Compound & Space group & System & Method & Remark & Result \\
\hline
tetragonal (P42/nmc) HfO$_{2}$ doped with Ca on 3.12% of the cation sites, with compensating vacancies on 1.56% and uncompensated vacancies on 3.12% of the O sites & - & fully relaxed Hf$_{31}$CaO$_{61}$ supercell, one special quasi-random structure & r2SCAN+rVV10 & the tetragonal cell is distorted, and is tetragonal only on average & average Bader charge of Ca 1.59 e; average Bader charge of Hf 2.65 e; average Bader charge of O -1.37 e \\
Ge(100)-(2×1), with one OH and one H on each dimer, and every OH on the same side of the row & - & O atom (in CHO; bonded to C, and to Ge of the surface) of reacted CO (turned into CHO2 (with OH from the slab, on Ge)), coverage 0.78 per nm² & HSE06 ΔSCF on r2SCAN+rVV10 geometries & not checked against measurements; other products may be lower & chemical shift ΔE$_{b}$ of the oxygen 1s binding energy relative to oxygen bonded to carbon in CO vapour -5.49 eV \\
monoclinic ZrO$_{2}$ & - & Co$_{Zr}$, charge -2, spin 3/2, about C1 symmetry, nucleus: Zr with 7 O at 1.97 to 2.34 Å, 3.85 Å from the atom with the most spin & DD-PBE0 on HSE06 geometries & hardly checked against measurements for such a metal; the isotropic part is numerically unsure by about 3 MHz; the isotropic part lacks core polarization & ⁹¹Zr Fermi contact term A$_{iso}$ -2.09 MHz \\
Mg$_{3}$CdTe$_{4}$ (magnesium cadmium telluride) & No. 215 & La$_{Mg}$, ordered compound, μ$_{i}$ set to the pure elements & DFT-HSE06 & a hybrid suits this metal reservoir poorly; not checked against measurements & defect formation energy at mid-gap -0.76 eV; favored charge state for the Fermi level at the gap center 1 e; formation energy at the VBM for charge state +1 -2.13 eV \\
Si-N bond breaking in silicon nitride (modeled by the cluster Si(NHSiH$_{3}$)(NH$_{2}$)$_{2}$-NH$_{2}$) by an aqueous etchant of HF plus H$_{3}$PO$_{4}$ & - & microsolvated by 3 additional H2O, c(preassociated etchant) = 1 mol/L, associative path & ωB97M-V/C-PCM//B3LYP-D4 & this method missed its lab check; in ωB97M-V/SMD it lies below a neighboring minimum, so is no barrier from that side & G$_{rel}$ of the 3rd TS (H transfer, T = 25 °C, zero at separated reactants) -73.8 kJ mol⁻¹ \\
Si$_{2}$N$_{2}$O & No. 36 & diffusion of interstitial Co, path: the lowest for long-range travel along one line, charge +1 & DFT-r2SCAN & not checked against measurements & diffusion energy barrier 0.30 eV \\
aqueous-phase oxidation by peroxyacetic acid of the Si-Si bond in silicon modeled as a Si(OH)$_{3}$-SiH$_{2}$F cluster & - & microsolvated by 3 additional H2O, c(etchant) = 1 mol/L, oxidation in multiple steps & r2SCAN-D4/SMD//B3LYP-D4 & this method missed its lab check; a lower path may exist & largest free energy barrier at 25 °C measured from the reactants or any preceding minimum 25.7 kJ mol⁻¹; log10 of the per-bond transition state theory rate in s⁻¹ at 25 °C in 1 M etchant 8.3 \\
uncovered Cu(111) substrate & - & one impact of a neutral 25 eV Cl atom, normally incident on a substrate at 0 K, aimed 0.1 Å off the outermost copper atom, along a line 0.10 Å from top-layer copper and 1.36 Å from copper 2.1 Å beneath the top, depths from the outermost substrate atom, negative on the vacuum side & r2SCAN molecular dynamics & one trajectory, not a mean & lattice kinetic energy of the slab at time 46.8 fs 16.79 eV; lattice kinetic energy of the slab at time 64.2 fs 11.40 eV; lattice kinetic energy of the slab at time 82.7 fs 12.59 eV; lattice kinetic energy of the slab at time 103.6 fs 9.04 eV; lattice kinetic energy of the slab at time 126.9 fs 7.25 eV; lattice kinetic energy of the slab at time 169.7 fs 6.15 eV \\
Nb2N & P-31m & Cd migration by the vacancy mechanism, on Nb's site, paired with a vacancy of Nb & RPBE on r2SCAN geometries & not checked against measurements; activation energies built on it missed their lab check & migration energy in the (001) plane 3.26 eV; upper-bound activation energy for migration in three dimensions 3.67 eV; highest saddle-point energy for solute jumps, relative to the most stable solute–vacancy pair 0.84 eV \\
reaction HfCp2(NH)Cl* → HfCp2(NH)* + Cl* on Hf/N-terminated HfN(100) & - & - & rev-vdW-DF2 & - & stretched Hf-Cl bond length in the TS geometry (bond breaking) 3.55 Å; abs(ν$_{imag}$) at the TS, rigid slab 19 cm^-1; net Bader charge of the adsorbate at the transition state -1.19 e; zero-point energy correction to the forward activation energy -0.01 eV \\
homogeneous gas reaction in which InCl$_{3}$ and GeH$_{4}$ swap ligands to yield InHCl$_{2}$ and GeH$_{3}$Cl & - & - & PBE0-D3(BJ)//ωB97X-D3(BJ) & not checked against measurements & enthalpy of activation at 298 K (singlet pathway, from separated reactants) 73.1 kJ mol⁻¹ \\
a-InGaZnO (In:Ga:Zn = 5:1:6) & - & In atom (bonded to 4 O; to 5 O without the defect; 2.33 Å from the defect) at an O vacancy with one H 3.2 Å away (charge -1; as H on metal; the missing O was bonded to 1 In, 1 Ga and 1 Zn; the metals nearest to the vacant site are In at 1.7 Å, In at 2.0 Å, In at 2.3 Å, Zn at 2.3 Å and Zn at 3.7 Å) & DFT-r2SCAN & not checked against measurements; a learned potential made the glass; the structure isn't a minimum in HSE06; metals trap two of the electrons, and in HSE06 such forms are almost never as stable as charge +1; without the cell's charged background, about 0.2 eV higher per unit of positive charge; with the core hole its sign may differ & initial-state In 1s core-level shift (CLS) from the mean In binding energy in the defect-free film 0.38 eV; initial-state In 1s core-level shift (CLS) from the same atom's binding energy in the pristine structure 0.03 eV \\
Ru-Al compound RuAl & No. 221 & V_Ru–Br complex, Br with 8 Al and 6 Ru neighbors & r2SCAN+rVV10 on rescaled r2SCAN geometries & not checked against measurements; the small cell strains the interstitial, raising its energy & binding energy E$_{b}$ between the vacancy and the Br interstitial (zero-point vibrations omitted, positive if binding is favourable) 5.37 eV; energy released when the vacancy captures an interstitial Br atom (positive if exothermic, with r²SCAN zero-point correction) 5.40 eV \\
TiSi2 & Cmcm & interstitial C, most stable site, C next to 3 Si and 2 Ti, C taken from CH4 with release of H2 & DFT-r2SCAN & not checked against measurements & solution energy without ZPE correction 3.78 eV; E$_{sol}$ (with ZPE) 3.23 eV \\
baddeleyite-type HfO$_{2}$ & - & In$_{Hf}$-N$_{O}$ complex, most favourable atomic arrangement for each defect charge & DFT-r2SCAN & not checked against measurements & ΔV$_{rel}$ (q = +3, E$_{F}$ = E$_{V}$) 10.1 Å^3; relaxation volume in charge state +3 with the Fermi level at the conduction band minimum 12.7 Å^3 \\
Si(100)-(2×1), with one H on each dimer atom & - & band of the rock of CH3 bonded to O (mixed with the O-C stretch of CH3 bonded to O; 2 modes per cell) at the reacting site after the step Si-H* + Hf(MeCp)2Me(OMe) → Si-Hf(MeCp)2(OMe)* + CH4, 1.2 nm² cell & r2SCAN+rVV10 & the product may have lower forms & position of the band's lowest-lying mode in the harmonic approximation 1170 cm^-1; ω$_{harm}$ (highest mode of the band) 1180 cm^-1 \\
intermediate 2 of the F⁻-induced Zr-O bond cleavage of Zr(OH)$_{3}$-OZr(OH)$_{3}$, a cluster model of ZrO$_{2}$, in water & - & 2 further explicit waters, etchant at 1 mol/L, a path on which the metal first binds the new group; at this point: with the bond whole and a new group other than water on the metal & ωB97M-V/SMD//B3LYP-D4 & - & Wiberg bond index (WBI) for the Zr-O bond to the departing group 0.45; IAO partial charge of the central Zr 1.74 e; IAO charge on the leaving O -0.84 e; Wiberg bond index of the newly formed Zr–F bond 0.58 \\
α-quartz SiO$_{2}$(0001), fully dehydroxylated, Si–O–Si bridged & - & etch step (*O)2SiF2 + HF(g) + H2O(g) → (*O)SiF3 + *OH + H2O(g) (HF breaking the Si-O back bond, with H2O as the proton's relay; once the site has reacted with 2 HF), 1.44 nm² slab model & HSE06-D3(BJ)//r2SCAN+rVV10 & one edge is a state of the slab's back & lowest unoccupied energy level of the slab relative to vacuum after the reaction step and removal of any gaseous product -2.12 eV \\
hexagonal BN & - & Mg$_{B}$-V$_{N}$ complex, at the measured lattice, charge +1, spin 1/2, about Cs symmetry, nucleus: N with 3 B at 1.44 Å, 2.44 Å from the atom with the most spin, mean of 2 alike & PBEsol on HSE06 geometries & - & isotropic part of the nitrogen-14 hyperfine tensor 4.39 MHz; axial part b of the ¹⁴N hyperfine interaction (A∥ = a$_{iso}$ + 2b) 1.84 MHz; ¹⁴N NQCC 0.34 MHz; local spin population from Voronoi analysis 0.031 electrons \\
periclase (MgO) & - & Rh$_{Mg}$, most favourable atomic arrangement for each defect charge & DFT-HSE06 & the supercell may bias an open shell's anisotropy; not checked against measurements & CTL (+1/0) referenced to the valence band edge, cell volume changed hydrostatically by -1.5% 3.779 eV; CTL (+1/0) referenced to the valence band edge, cell volume changed hydrostatically by +1.5% 3.686 eV; charge transition level ε(+1/0) relative to the VBM at -2% biaxial strain in the (001) plane, most favorable defect orientation 3.602 eV; charge transition level ε(+1/0) relative to the VBM at +2% biaxial strain in the (001) plane, most favorable defect orientation 3.536 eV; CTL (+1/0) from the valence band edge at -1% strain, [110] uniaxial loading, most favourable orientation 3.680 eV; CTL (+1/0) from the valence band edge at +1% strain, [110] uniaxial loading, most favourable orientation 3.646 eV \\
a-InGaZnO (In:Ga:Zn = 1:1:2) & - & 36 Zn atoms, defect-free quenched configuration #7 & DFT-r2SCAN & such values missed their lab check; a learned potential made the glass & mean absolute C_Q(⁶⁷Zn) (all sites) 24.8 MHz; site-averaged magnitude of the ⁶⁷Zn NMR quadrupolar coupling C_Q (33 sites with 4 O in the first coordination shell) 24.4 MHz \\
Si dangling bond with C, C, N back bonds plus an extra F, near the interface of nitrided SiO$_{2}$ and 4H-SiC(11$\bar{2}$0) & - & site 0.7 Å into 4H-SiC from slab interface 2 & DFT-r2SCAN & one site in one model; shallow levels aren't counted; a lower structure may be missing & stable charge state across the 4H-SiC band gap 0.00 e \\
an N dangling bond (backed by three Al) with Se in place of the N near the interface of Al2O3 on Al0.25Ga0.75N(0001) & - & 1.3 Å into the Al0.25Ga0.75N from interface 2, the N face, (000-1), of Al0.25Ga0.75N against Al2O3 & DFT-r2SCAN & one site in one model; a metastable level in HSE06; the carrier is trapped on other atoms nearby; the same calculation in HSE06 missed its lab check & trap energy E$_{T}$ − E$_{V}$ for the +1/0 transition, with respect to the Al$_{0.25}$Ga$_{0.75}$N valence band 0.12 eV \\
a-InGaZnO (In:Ga:Zn = 2:3:1) & - & O atom (bonded to 1 In, 1 Ga and 1 Zn; 2.04 Å from the defect) at interstitial H (charge +1; as a hydroxyl; nearest metals In at 2.5 Å, In at 2.6 Å, In at 2.8 Å, In at 2.9 Å and Ga at 3.1 Å) & LAK on r2SCAN geometries & such values missed their lab check; a learned potential made the glass & ¹⁷O C_Q 2.69 MHz \\